DFT results

Task: estimate the r2SCAN result for Al₂Co [Fddd].
Answer: formation energy -0.37 eV/atom

Q: What does PBEsol give for AlWTiC [P-6m2] (+1% uniaxial strain along [1-100], other dimensions held)?
A: The density of states within about 0.2 eV of the Fermi level is 0.529 states/eV per atom, the energy relative to the unstrained cell is 1.313 meV/atom and the uniaxial stress, positive in tension is 3.405 GPa.

Q: What does PBEsol give for CoFeSc₄ [P4/mmm]?
A: The reflectance at 589 nm is 50.01 %, the refractive index at 589 nm is 3.217, the extinction coefficient at 589 nm is 2.821 and the refractive index at 193 nm is 0.731.

Q: What does r2SCAN give for Ga₄Ta₂Sc [I4/mmm] (-0.75% biaxial strain in the (001) plane)?
A: The density of states within about 0.2 eV of the Fermi level is 0.348 states/eV per atom, the energy relative to the unstrained cell is 1.781 meV/atom and the mean in-plane stress, positive in tension is -2.256 GPa.

Q: What does rVV10 give for C₅H₅Cl₃Ti [P2₁/m] (at 1.5 GPa) (remark: doubtful)?
A: The electron effective mass is 3.70 m_e.

Q: What does PET-OMat-S (machine-learned potential) give for Al₂CaSe₂S₂ [P-4]?
A: The volume is 26.0 Å³/atom.

Task: estimate the BLYP result for CoSr₂PO₆ [Fm-3m].
Answer: magnetic moment 0.40 μB/atom

Q: What does TM give for CoBaO₂ [Cmme] (+1.5% biaxial strain in the (010) plane)?
A: The magnetic moment is 0.00 μB/atom.

Task: estimate the TASK result for AlGaPAs [Pmm2].
Answer: calculated band gap 2.09 eV

Q: What does PBEsol give for CuAuBa₂As₂ [P-6m2] (at 4 GPa)?
A: The volume is 24.3 Å³/atom.

Q: What does MACE-MPA-0 (machine-learned potential) give for Bi2Te3O10 [C2/c] (remark: doubtful: it relaxed to a cell whose proportions differ from the given one's by over 8%; without LO-TO splitting)?
A: The highest zone-center phonon is 759 cm-1.

Q: What does PBEsol+D3(BJ) give for ZnCs₂Si [Cmcm] (-3% biaxial strain in the (001) plane)?
A: The calculated smallest direct gap is 0.597 eV.

Q: What does r²SCAN+rVV10 give for GeAs₂Te₄ [R-3m] (+1% biaxial strain in the (0001) plane)?
A: The strain normal to the (0001) plane is -1.141 %.

Task: estimate the r2SCAN result for Ge3SeTe2 [Pmmn] (+2.4% uniaxial strain along [100]).
Answer: calculated smallest direct gap 0.540 eV

Task: estimate the PBEsol result for Zn₄MgSSe₄ [R3m] (+1.5% biaxial strain in the (10-10) plane).
Answer: volume 22.8 Å³/atom

Task: estimate the r2SCAN result for In₂AgNi₂ [P3m1].
Answer: formation energy -0.06 eV/atom